First-principles data

Sr24Hf5TiO36 (space group P-3) by r2SCAN0 → formation energy per atom -3.21 eV atom⁻¹
BaB2S3O13 (space group Pnma, #62) by r2SCAN → volume 12.6 A^3/atom
ThHf2N4 (space group Pnma, #62) by r2SCAN → theoretical density 11.58 g cm⁻³, decomposition energy (negative if stable) 30 meV atom⁻¹, cohesive energy 7.27 eV atom⁻¹
ordered Cd0.125Zn0.875O2 (space group R-3, #148) by r2SCANh → volume 9.9 A^3/atom
α-MnMoO4-type CrVO4 (space group C2/m, #12), neutral oxygen vacancy, O-rich by r2SCAN+U → defect formation energy 3.83 eV
Ca5In2Sb6 (space group Pbam), (041) surface by r2SCAN+rVV10 → specific surface energy 0.72 J/m²
Ga8Sb7P (space group F-43m) by HSE06 → calculated E_gap with SO coupling 0.00 eV, theoretical density 5.39 g cm⁻³, decomposition energy (negative if stable) 35 meV atom⁻¹
TaRuSi (space group Ima2, #46) by r2SCAN+rVV10 → volume 14.4 A^3/atom
(331)-oriented C15 HfW2 surface (space group Fd-3m, #227) by r2SCAN → specific surface energy 3.41 J/m²
ZnHfN2 (space group Pna21), (320) surface by r2SCAN (remark: may be polar) → specific surface energy 1.87 J/m²
Cu2InBSe4 (space group I-4, #82) by the study of doping limits (r2SCAN+rVV10, against HSE06's band edges) → EC − EF at the n-type doping limit 1.11 eV, p-type doping limit relative to the valence band maximum -0.29 eV, min(n-type doping limit below CBM, p-type doping limit above VBM) -0.29 eV
Ti3GaC2 (space group P63/mmc, #194), interstitial fluorine by r2SCAN → binding energy of a single interstitial F atom 2.76 eV, relaxation volume Ω_rel of an interstitial fluorine atom 5.4 Å3, total magnetic moment of the cell with one extra F atom relative to the pristine cell 0.00 μB